{"compound": "germanium at the [1-10] tilt Σ11 (113) symmetric coincidence-site-lattice grain boundary in FCC Ir", "system": "solute on the Ir site 2.3 Å away from the interface plane, boundary area of 0.86 nm² per solute atom", "method": "DFT (r2SCAN)", "remark": "this method missed its lab check", "segregation energy from substitutional solution in bulk iridium (negative when the solute is bound) [eV]": 0.03}
{"compound": "Mg at the coincidence interface of Ir(111) with Ta-terminated WC-type TaN(0001)", "system": "one solute atom per 1.02 nm², matched at 16:13 surface cells, rotated by 13.9°, TaN strained by 2.7% and 2.7%", "method": "RPBE", "remark": "not checked against measurements; an idealized interface, with no sites tried inside the TaN", "impurity segregation energy from substitutional solution in bulk iridium, energetically most favourable site (negative if bound) [eV]": -0.20}
{"compound": "Mn at the coincidence heterointerface of Ir(111) on Si-terminated 3C-SiC(111)", "system": "1 solute per 0.77 nm², 4:3 surface unit cell match, twist angle 30°, SiC strain 1.9% and 1.9%", "method": "DFT (PBEsol)", "remark": "not checked against measurements; an idealized interface, with no sites tried inside the SiC", "impurity segregation energy from substitutional solution in bulk iridium, energetically most favourable site (negative if bound) [eV]": -0.14}
{"compound": "Pd at the Ir/SiO2 coincidence phase boundary, (111) plane of Ir against the O-terminated (0001) plane of α-quartz SiO2", "system": "1 solute per 0.83 nm², 13:4 surface unit cell match, twist angle 13.9°, SiO2 strain -0.4% and -0.4%", "method": "DFT (PBEsol)", "remark": "not checked against measurements; an idealized interface, with no sites tried inside the SiO2; the partner has distorted", "impurity segregation energy from substitutional solution in bulk iridium, energetically most favourable site (negative if bound) [eV]": -0.88}
{"compound": "Ag at the coincidence interface of Ir(111) with β-Si3N4(0001)", "system": "one solute atom per 1.60 nm², matched at 25:3 surface cells, rotated by 30°, Si3N4 strained by 3.2% and 3.2%", "method": "RPBE", "remark": "not checked against measurements; an idealized interface, with no sites tried inside the Si3N4", "impurity segregation energy from substitutional solution in bulk iridium, energetically most favourable site (negative if bound) [eV]": -1.34}